Simulation summary

Compound; Symmetry; Case; Theory; Remark; Result
Ga₂O₃ (amorphous); -; "Ga atom (bonded to 4 O; 3.67 Å from the defect) at interstitial H (charge +1; as a hydroxyl; nearest metals Ga at 2.3 Å, Ga at 2.6 Å, Ga at 2.7 Å, Ga at 2.7 Å and Ga at 2.9 Å)"; HSE06 on r2SCAN geometries; "such values missed their lab check; a learned potential made the glass; the sign means little, as η is near 1"; ⁷¹Ga NMR quadrupolar coupling parameter C_Q -21.1 MHz
HfZrO₄ (HZO); Pc; (W_{Hf}–Hᵢ) defect complex, polar orthorhombic phase, Hf and Zr in alternate (001) planes, charge +1, C1 symmetry, local vibrational mode: the 2nd highest of 3, a bend or wag of H across its bond to O; RPBE at r2SCAN's lattice; -; ω_harm 983 1/cm
W; Im-3m; ordered alloy with Ru on 1 of 16 W sites, neutral W15Ru cell of symmetry Pm-3m, in tension along [100], other stresses relaxed; PBEsol; -; "true tensile stress at 1% strain 3.82 GPa; true tensile stress at 2.5% strain 9.04 GPa; true tensile stress at 5% strain 16.4 GPa; true tensile stress at 7.5% strain 22.2 GPa; true tensile stress at 10% strain 25.3 GPa; true tensile stress at 12.5% strain 25.9 GPa"
wurtzite beryllium oxide; P6₃mc; Bᵢ center, net charge +3 per defect, number density 1 x 10^20/cm^3, scattering by free charge carriers excluded; r2SCAN + T-matrix and Boltzmann transport; "this method missed its lab check on dopants that give free carriers; the defect's scattering is probably a little low"; "lattice thermal conductivity perpendicular to the c axis at room temperature 145 W/(m·K); c-axis lattice thermal conductivity κ_L at room temperature 137 W/(m·K)"
diffusion of the pair of substitutional Cl and a vacancy on Al sites along the coincidence interface of Al3Sc(111) with Ta-terminated WC-type TaN(0001); -; periodic interface cell with 1:4 surface cells, 0° between the lattices, TaN strain -1.6% × -1.6%; r²SCAN; "this method missed its lab check; an idealized interface"; E_segr vs the same defect in bulk Al₃Sc (<0 = bound) 0.03 eV
the reaction Ru(dmbd)(CO)3* + O* → Ru(CH3C(CH2)C(CH2)CH2)(CO)3* + OH* on Ru(10-15) precovered with 5.9 O per nm²; -; 1.69 nm² cell, dmbd: 2,3-dimethylbutadiene; harmonic transition-state theory on rev-vdW-DF2; "this method missed its lab check on clean surfaces' barriers; the search may have missed a lower arrangement of the layer; may be too fast, as any rise to the separated fragments isn't counted"; "200 °C forward rate constant per site at unit coverages, log10(k/s⁻¹) -2.1; 300 °C forward rate constant per site at unit coverages, log10(k/s⁻¹) 0.5; 400 °C forward rate constant per site at unit coverages, log10(k/s⁻¹) 2.3"
amorphous In-Ga mixed oxide with a molar In-to-Ga ratio of 1:5; -; "O atom (neighbours Ga at 1.82 Å (which has 4 O), Ga at 1.89 Å (4 O), Ga at 2.12 Å (5 O); 2.59 Å from the defect) at an O vacancy (charge 0; the missing O was bonded to 3 Ga; nearest metals Ga at 1.4 Å, Ga at 1.7 Å, Ga at 2.1 Å, Ga at 3.1 Å and Ga at 3.6 Å), 1 eV line broadening, absolute energy scale set by the measured peak of ZnO"; r2SCAN with a full core hole; "such values missed their lab check; a learned potential made the glass"; "E_onset (O K-edge, σ = 0.25 Mb) 531.25 eV; spectral centroid E_c of the oxygen K-edge absorption in the range 528 to 548 eV 539.04 eV; E_peak (O K-edge XAS, peak 1 of 4) 531.8 eV; position of the 2nd of 4 oxygen K-edge absorption peaks 534.6 eV; energy of the 3rd of 4 absorption maxima at the oxygen K edge 541.6 eV; energy position of peak 4 of 4 in the O K-edge X-ray absorption near-edge structure 544.0 eV"
near-interface oxygen vacancy in a-La₂O₃/a-HfO₂; -; at a depth of 2.3 Å in amorphous HfO₂ from interface 1, 3-fold coordinated by Hf; r²SCAN; "one site in one model; not converged with the cell's size; a lower structure may be missing; the same calculation in HSE06 missed its lab check"; Fermi level above the amorphous La₂O₃ VBM at which charge states +2 and +1 have equal formation energy 2.53 eV
hydrogenation of hfac* by H₂O₂* to hfacH* and OOH* on Cu(111); -; Hhfac: hexafluoroacetylacetone (enol), hfac: hexafluoroacetylacetonate; rev-vdW-DF2; not checked against measurements; energy of reaction with all species adsorbed separately 0.00 eV
the reaction SiH2Cl2* → SiHCl2* + H* on Si-terminated CoSi2(111) precovered with 1.8 PF3 per nm²; -; 1.12 nm² cell; rev-vdW-DF2; this method missed its lab check on clean surfaces' barriers; "barrier height from the adsorbed reactant to the transition state 0.59 eV; reverse activation barrier from the separately adsorbed products 1.45 eV; energy of the activated complex relative to the reactant in the gas phase 0.16 eV"
gas-phase dissociation NbF5(NHMe2)⁺ (in loosely held pieces) → NbF4(NHMe2) + F⁺; -; -; ωB97M-V//ωB97X-D3(BJ); not checked against measurements; energy change on dissociation at 0 K 13.68 eV
amorphous oxide with a metal composition of In:Ga:Zn = 4:1:1; -; "O atom (bonded to 1 In and 2 Ga; 2.95 Å from the defect) at an O vacancy with one H 3.2 Å away (charge -1; as H on metal; the missing O was bonded to 2 In, 1 Ga and 1 Zn; the metals nearest to the vacant site are Ga at 1.5 Å, In at 1.9 Å, In at 2.1 Å, Ga at 3.7 Å and In at 3.8 Å)"; HSE06 on r2SCAN geometries; "such values missed their lab check; a learned potential made the glass; it may ionize in a larger cell; metals trap two of the electrons, and in HSE06 such forms are almost never as stable as charge +1; includes a lasting rearrangement of the glass"; C_Q (e²qQ/h) of ¹⁷O 5.37 MHz
clean m-HfO₂(001); -; C atom (bonded to 2 H, C and Ga, and to Hf of the surface) of intact adsorbed GaEt3, surface coverage 0.95 nm⁻²; PBEsol ΔSCF on r2SCAN+rVV10 geometries; "its lab check passed, but had no case like this; the surface is metastable, as it has a lower form"; C 1s binding energy (referenced to the vacuum level of the adsorbate-free surface, calibrated to one measured line) 289.37 eV
beta-silicon nitride; -; (Mg_{Si}–Si_{N}) defect complex, 3-coordinate N site, mean N–Si bond length 1.73 Å, spin-only moments 1 μB (charge 0) and 0 μB (charge -1), charge -1 in a higher-lying local minimum; DD-r2SCAN + one-dimensional multiphonon theory with HSE06 coupling; such values missed their lab check badly, and real capture can be far faster; direct MPE electron capture cross section at room temperature (initial charge 0) 8e-21 cm²
ZrSiO₄ (zirconium silicate); I4₁/amd; Mo_{Si} center, dopant-favourable growth limit, (Δμ_Mo, Δμ_Si) = (-2.09, -5.06) eV with respect to the elements; r2SCAN with HSE06 band edges; not checked against measurements; defect formation enthalpy with the Fermi energy at midgap 2.11 eV
product complex of the gas-phase ligand exchange Ir(hfac)(CO)2 + Al(CH3)3 → Ir(CH3)(CO)2 + Al(hfac)(CH3)2; -; "singlet; hfac: hexafluoroacetylacetonate"; PW6B95-D3(BJ)//ωB97X-D3(BJ); not checked against measurements; relative enthalpy ΔH at 298 K (isolated reactants taken as zero) -186.4 kJ/mol